Cl-covered Si(001)-2×1, strained by +3.0% in its plane, reaction C (second layer) + Si (top layer) → C (top layer) + Si (second layer) (direct exchange between the top two layers; the two bonded atoms swap places directly, with no adatom or vacancy to help), cell cross-section 2.51 nm² parallel to the surface
functional: rev-vdW-DF2//r2SCAN+rVV10
remark: not checked against measurements
activation barrier: 2.40 eV
reverse barrier (from an intermediate): 1.34 eV

methylated amorphous SiO2 (a model of SiOCH), with 2.8 Si-CH3 and 1.4 OH per nm², reaction iPrOH → OiPr* + H* (by O-H scission, opening one of the surface's Si-O bonds; iPrOH = isopropanol), 1.45 nm² cell
functional: HSE06-D3(BJ)//r2SCAN+rVV10
remark: r2SCAN+rVV10 missed its lab check on barriers; one patch of a glass that a learned potential made; the slab may have a lower form
activation barrier (from the adsorbed state): 1.53 eV
transition-state energy (relative to the separated reactants): 0.68 eV

clean InAs(110) surface, reaction Ga (adatom) + In (top layer) → Ga (top layer) + In (adatom) (an adatom's exchange into the top layer), cell cross-section 1.57 nm² parallel to the surface
functional: RPBE//r2SCAN+rVV10
remark: not checked against measurements
activation barrier: 0.88 eV
reverse barrier: 1.26 eV

Cl-covered Si(001)-2×1, strained by −1.5% in its plane, reaction SiH4(g) + Cl* → H* + SiH3Cl(g) (exchange with a surface group; the two bonds swap partners) at a surface Si atom, cell cross-section 2.29 nm² parallel to the surface
functional: ωB97M-V//r2SCAN+rVV10
remark: not checked against measurements
activation barrier (from the adsorbed state): 1.71 eV
transition-state energy (relative to the separated reactants): 1.56 eV
reverse barrier (from the adsorbed products): 1.54 eV

bare monoclinic ZrO2(-111), ligand transfer O* + SO2Cl2 → O-SO2Cl* + Cl*, which hands Cl to a top Zr atom (originally bonded to 6 O), 1.33 nm² cell
functional: r2SCAN+rVV10
remark: not checked against measurements
activation barrier (from the adsorbed state): 0.56 eV
transition-state energy (relative to the separated reactants): -0.39 eV
reverse barrier: 3.07 eV
overall barrier (largest rise from any state to a later one): 0.56 eV

clean TiN (100) facet, reaction HexSH → SH* + C6H13* (HexSH = hexanethiol), cell footprint 1.16 nm²
functional: rev-vdW-DF2//r2SCAN+rVV10
remark: r2SCAN+rVV10 missed its lab check on barriers; crowded by its periodic images
activation barrier (from the adsorbed state): 1.07 eV
transition-state energy (relative to the separated reactants): -0.05 eV

otherwise H-covered Si(001) with a (2×1) reconstruction, reaction Ge2H6(g) → GeH3* + GeH3* (dissociative adsorption; GeH3 goes to the Ge atom and GeH3 to the Si atom) at neighbouring atoms of two dimers in one row (bare Si and bare Ge), cell cross-section 2.36 nm² parallel to the surface
functional: HSE06-D3(BJ)//r2SCAN+rVV10
remark: r2SCAN+rVV10 missed its lab check on barriers
activation barrier (from the adsorbed state): 0.59 eV
transition-state energy (relative to the separated reactants): -0.13 eV
reverse barrier: 2.70 eV

clean Cu(111) surface, reaction CH3S* → CH3* + S* at a full inhibitor layer of methanethiol (bound by MeSH → CH3S* + ½ H2; 6.1 per nm²), cell footprint 1.48 nm²
functional: rev-vdW-DF2//r2SCAN+rVV10
remark: r2SCAN+rVV10 missed its lab check on layers' densities and losses
activation barrier: 1.27 eV

H-passivated Si(001)-(2×1) with one P atom immediately below the reaction site, reaction H* + H* → H2(g) (recombinative desorption) at neighbouring atoms of two dimers in one row (Si-H and Si-H), cell cross-section 2.36 nm² parallel to the surface
functional: r2SCAN+rVV10
remark: this method missed its lab check on barriers
activation barrier: 1.71 eV
reverse barrier (from the adsorbed products): 0.45 eV

β-Si3N4(0001) terminated with 6.0 NH2 and 6.0 NH groups per nm², reaction N-H* + SiH3(NSi2H6) → N-SiH3* + disilazane (first ligand exchange), cell cross-section 1.50 nm² parallel to the surface
functional: ωB97M-V//r2SCAN+rVV10 with a CCSD(T) cluster correction
remark: r2SCAN+rVV10 missed its lab check on barriers; a higher saddle may lie on the way; a lower path may exist
activation barrier (from the adsorbed state): 1.14 eV
transition-state energy (relative to the separated reactants): 0.59 eV
reverse barrier (from the adsorbed products): 1.21 eV
overall barrier (largest rise from any state to a later one, desorption included): 1.14 eV

bare Co(0001), reaction butanal → C4H7O* + H* (by C-H scission), 0.84 nm² cell
functional: r2SCAN+rVV10
remark: this method missed its lab check on barriers
activation barrier (from the adsorbed state): 0.23 eV
transition-state energy (relative to the separated reactants): -1.11 eV

amorphous HfO2 with 6.7 OH per 100 Å² of surface, reaction C3H7O* → C3H6 + O* + H* at a full inhibitor layer of isopropanol (bound by iPrOH + OH* → C3H7O* + H2O; 5.0 per nm²), cell footprint 1.19 nm²
functional: optB88-vdW//r2SCAN+rVV10
remark: r2SCAN+rVV10 missed its lab check on layers' densities and losses; a lower path may exist; one patch of a glass that a learned potential made
activation barrier: 1.77 eV

OH-covered Cu2O(100) (5.6 bridging OH per nm²), a model for native Cu oxide, reaction C4H12NOSi* + H* → C4H13NOSi at a full inhibitor layer of bis(dimethylamino)dimethylsilane (bound by SiMe2(NMe2)2 + H* → SiC4H12N* + C2H7N; 1.4 per nm²), cell footprint 1.43 nm²
functional: HSE06-D3(BJ)//r2SCAN+rVV10
remark: r2SCAN+rVV10 missed its lab check on layers' densities and losses; a higher saddle may lie on the way; the saddle may be that of another motion
activation barrier: 2.63 eV

clean Pt(111) surface, reaction MoF6 → MoF5* + F*, cell footprint 1.07 nm²
functional: rev-vdW-DF2//r2SCAN+rVV10
remark: r2SCAN+rVV10 missed its lab check on barriers; a higher saddle may lie on the way; a structure isn't fully relaxed; its electronic state is in doubt
activation barrier (from the adsorbed state): 1.06 eV

amorphous Ta2O5 with 4.7 OH per 100 Å² of surface, reaction [C6H6N]* + MoCl5 → Cl* + [C6H6N]MoCl4 at a full inhibitor layer of aniline (bound by aniline + OH* → C6H6N* + H2O; 3.9 per nm²), less one molecule per cell,, cell footprint 1.27 nm²
functional: optB88-vdW//r2SCAN+rVV10
remark: not checked against measurements; an unconfirmed saddle; one patch of a glass that a learned potential made; the adsorbed precursor is ionized, so this holds only at about one per cell; the slab has a lower form
activation barrier (from the adsorbed state): 0.64 eV

amorphous MoO3 with 4.1 OH per nm² (a model of molybdenum's native oxide), carrying the product of O-H* + MoO2Cl2 → O-MoO2Cl* + HCl, reaction MoO2Cl* + H2 → (MoO2Cl·H2)* (with its H-H bond parted), cell footprint 1.46 nm²
functional: rev-vdW-DF2//r2SCAN+rVV10
remark: not checked against measurements; a structure isn't fully relaxed; one patch of a glass that a learned potential made; the path was followed in a higher electronic state; the precursor's own reaction is doubtful
activation barrier (from the adsorbed state): 1.64 eV
transition-state energy (relative to the separated reactants): 1.59 eV

H-terminated Ge(110) (one H per surface Ge atom), etch step (*Ge)(*GeH)2GeH + HBr(g) → (*Ge)(*GeH)2GeBr + H2(g) (HBr replacing H), computational cell spanning 1.36 nm² in the surface plane
functional: HSE06-D3(BJ)//r2SCAN+rVV10 with a ωB97M-V cluster correction
remark: r2SCAN+rVV10 missed its lab check on barriers
activation barrier (from the adsorbed state): 1.32 eV
transition-state energy (relative to the separated reactants): 1.17 eV
reverse barrier (from the adsorbed products): 1.47 eV

NiAl(110) at a terrace Cl density of 4.3 per nm², etch step *NiCl + *Cl → NiCl2(g) (the Ni is an adatom, and takes Cl from the terrace), simulation cell with a 0.92 nm² cross-section parallel to the surface
functional: r2SCAN+rVV10
remark: not checked against measurements
activation barrier (from the start of the path): 0.13 eV

clean W(110) surface, reaction [C2H5O]* + Hf(NMe2)4 → NMe2* + [C2H5O]Hf(NMe2)3 (Hf(NMe2)4 = tetrakis(dimethylamido)hafnium) at a full inhibitor layer of ethanol (bound by EtOH → C2H5O* + ½ H2; 6.7 per nm²), less one molecule per cell,, cell footprint 1.48 nm²
functional: optB88-vdW//r2SCAN+rVV10
remark: not checked against measurements; from a constrained structure, not a true saddle; its electronic state is in doubt; the reference layer relaxed to a lower form
activation barrier (from the adsorbed state): 3.71 eV

clean Ru(0001) surface, reaction HfCp(NMe2)3 → C11H22HfN3* + H* (by C-H scission; HfCp(NMe2)3 = (cyclopentadienyl)tris(dimethylamido)hafnium), cell footprint 1.01 nm²
functional: optB88-vdW//r2SCAN+rVV10
remark: r2SCAN+rVV10 missed its lab check on barriers; crowded by its periodic images
activation barrier (from the adsorbed state): 0.47 eV
transition-state energy (relative to the separated reactants): -2.17 eV

Si0.25Ge0.75 (001) surface, 2×1 reconstruction, no adsorbates, reaction PH3(g) → PH2* + H* (dissociative adsorption) at the two atoms of one dimer (bare Si and bare Si), cell cross-section 2.51 nm² parallel to the surface
functional: rev-vdW-DF2//r2SCAN+rVV10
remark: r2SCAN+rVV10 missed its lab check on barriers; one random arrangement of the alloy
activation barrier (from the adsorbed state): 0.74 eV
transition-state energy (relative to the separated reactants): -0.35 eV
reverse barrier: 1.68 eV

fluorinated bixbyite In2O3(111), with 3.4 F per nm², ligand transfer F* + BCl3 → Cl* + BFCl2, which hands Cl to a top In atom (originally bonded to 3 O and 3 F), 1.78 nm² cell
functional: r2SCAN+rVV10
remark: this method missed its lab check on barriers; a higher saddle may lie on the way; a lower path may exist; the barrier may be largely the molecule's release from another site
activation barrier (from the adsorbed state): 1.47 eV
transition-state energy (relative to the separated reactants): -0.37 eV
reverse barrier (from the adsorbed products): 0.85 eV
overall barrier (largest rise from any state to a later one, desorption included): 1.47 eV

a-Zn2SiO4, reaction Si-O + HF → Si-F + H-O of one molecule with one Si-O bond, for cleavage of one typical Si–O bond of length 1.65 Å, Si center bound to 4 O, departing O bound to 1 Si and 2 Zn, angles at O of 117° and 134° to the bond
functional: r2SCAN on r2SCAN+rVV10 geometries
remark: barely checked against measurements; a learned potential made the glass; other bonds change too; probably about 0.2 eV too low, to judge by coupled cluster on molecules; the search is unsure in glasses with a metal; the highest of 3 saddles; includes the molecule's move from another atom, where it may react more easily
activation barrier (from the molecule's lowest state beside the bond): 1.01 eV

otherwise adsorbate-free AlN(11-20) surface, reaction H* + H* → H2(g) (recombinative desorption) at two bonded surface atoms (Al-H and N-H), cell cross-section 1.07 nm² parallel to the surface
functional: r2SCAN+rVV10
remark: this method missed its lab check on barriers
activation barrier: 1.50 eV
reverse barrier (from the adsorbed products): 0.84 eV